compound & symmetry & theory & result \\
\hline
Zr$_{3}$Mn$_{8}$Zn & P3m1 & r2SCAN & plasma frequency ω$_{p}$ 1.06 eV; rms Fermi velocity ⟨v_F²⟩^(1/2) 0.99 ×10⁵ m/s; ρ$_{0}$ × λ 48.4 ×10⁻¹⁶ Ω m²; lowest Drude plasma frequency 0.97 eV; largest principal plasma frequency 1.10 eV; figure of merit ρλ along the optimal transport axis 45.6 ×10⁻¹⁶ Ω m² \\
Mn4Co8Ge3Si & R-3m & r2SCAN & avg. Bader charge (Mn) 0.60 e; avg. Bader charge (Co) -0.29 e; avg. Bader charge (Ge) -0.08 e; avg. Bader charge (Si) 0.13 e \\
CsRbCdF4 & I4mm & r2SCAN & volume per atom 20.2 Å³/atom \\
TiV2Te6 & C2/m & r2SCAN+rVV10 & E$_{f}$ -0.57 eV atom⁻¹ \\
C3H10Cl5Hg2N & P-1 & r2SCAN+rVV10 & m$_{e}$* (DOS) 0.86 m_e; effective conduction band density of states (300 K) 2e+19 cm⁻³; splitting between the lowest and second-lowest conduction bands 0.50 eV; m$_{h}$* 6.1 m_e; density-of-states mass m$_{d}$* for holes 6.7 m_e; effective density of states in the valence band at 300 K 4.4e+20 cm⁻³ \\
Zr$_{3}$Cu & Cmcm & r2SCAN & L* 81; CIELAB a* 1; yellowness (b*) 1; C* value in CIELAB color space 1 \\
Sr8AuN2 & C2/m & r2SCAN+rVV10 & NN Sr–N separation 2.35 Å; NN Sr–Au separation 3.08 Å \\
La3Ni2Si3 & Cmcm & r2SCAN & calculated E$_{g}$ 0.00 eV \\
FrSeO$_{2}$Cl & P2$_{1}$/m & r2SCAN+rVV10 & V$_{zz}$ at the Fr nucleus -8.81 ×10²¹ V/m²; η of the EFG at Fr 0.58; V$_{zz}$ at the Se nucleus -33.2 ×10²¹ V/m²; η of the EFG at Se 0.65; V$_{zz}$ at the Cl nucleus 14.0 ×10²¹ V/m²; η of the EFG at Cl 0.07 \\
La$_{6}$Au$_{2}$C & P2$_{1}$/c & r2SCAN & number of electrons in occupied 5d states per La atom 2.1; occupied La 5d band center relative to the Fermi level -1.50 eV; number of electrons in occupied 4f states per La atom 0.1; occupied La 4f band center relative to the Fermi level -1.56 eV; number of electrons in occupied 5d states per Au atom 9.5; occupied Au 5d band center relative to the Fermi level -4.96 eV \\
ZrTaAl$_{4}$ & F$\bar{4}$3m & r2SCAN & interband imaginary permittivity ε″ at 0.5 eV 73; interband imaginary permittivity ε″ at 0.75 eV 35; interband imaginary permittivity ε″ at 1 eV 30; interband imaginary permittivity ε″ at 1.25 eV 22; interband imaginary permittivity ε″ at 1.5 eV 20; interband imaginary permittivity ε″ at 2 eV 26 \\
CrBe2 & P63/mmc & r2SCAN & elastic constant C$_{11}$ 343 GPa; elastic constant C$_{12}$ 5.5 GPa; elastic constant C$_{13}$ 18.4 GPa; elastic constant C$_{33}$ 337 GPa; elastic constant C$_{44}$ 172 GPa \\
CaCdCl$_{4}$ & P2/m & r2SCAN+rVV10 & V$_{zz}$ at the Ca nucleus 1.13 ×10²¹ V/m²; η of the EFG at Ca 0.28; Ca NQCC (absolute value) 1.11 MHz; highest ν$_{NQR}$(Ca) 0.237 MHz; V$_{zz}$ at the Cd nucleus 2.45 ×10²¹ V/m²; η of the EFG at Cd 0.43 \\
Ba$_{5}$Mg$_{4}$Zn$_{4}$ & I4/m & r2SCAN & number of electrons in occupied 5p states per Ba atom 6.0; occupied Ba 5p band center relative to the Fermi level -14.31 eV; number of electrons in occupied 3d states per Zn atom 10; occupied Zn 3d band center relative to the Fermi level -7.23 eV \\
Cs$_{2}$KUSe$_{4}$ & P2/m & r2SCAN+rVV10 shifted to the HSE06 gap & n (λ = 589 nm, E at 53° to a) 2.26; refractive index at 36° from [001] at a wavelength of 589 nm 2.49; real part of the refractive index for E ∥ b at 589 nm 2.64 \\
ordered PbSe$_{0.2}$S$_{0.8}$ & C2/m & r2SCAN+rVV10 & volume per atom 26.8 Å³/atom \\